Simulation summary

Ga on Si's site near the interface of amorphous SiO2 on amorphous InGaZnO4 (model 2), 1.6 Å into the amorphous SiO2 from interface 1, at a site bonded to 4 O by TASK (remark: one site in one model; shallow levels aren't counted) -> equilibrium charge state over the entire bandgap of amorphous InGaZnO4 -1 e
tin substituting for gallium near the interface of amorphous HfO2 on amorphous InGaZnO4, 1.1 Å into the amorphous InGaZnO4 from interface 1 by HSE (remark: one site in one model; shallow levels aren't counted; a lower state of another sort isn't counted) -> equilibrium charge state over the entire bandgap of amorphous InGaZnO4 1 e